Simulation summary

gas-phase reaction Co(CO)2(NO)(NH3) → Co(CO)(NO)(NH3) + CO | a collision-limit estimate on ωB97M(2)//PBE0-D3(BJ) (remark: not checked against measurements; the functionals disagree widely) | upper limit of log10 k∞ (k∞ in s⁻¹) at 200 °C: -2.0 | upper limit of log10 k∞ (k∞ in s⁻¹) at 300 °C: 1.5 | upper limit of log10 k∞ (k∞ in s⁻¹) at 400 °C: 3.9
bare α-Al2O3(0001), ordered monolayer of the thiol C11H24S (R-SH → RS* + H*, R = undecyl, H* on a surface anion), 2.56 molecules per nm², 1 per cell | rev-vdW-DF2 (remark: this kind of calculation missed its lab check) | monolayer thickness d between the uppermost atoms of the uncoated substrate and of the molecules, neglecting H: 8.0 Å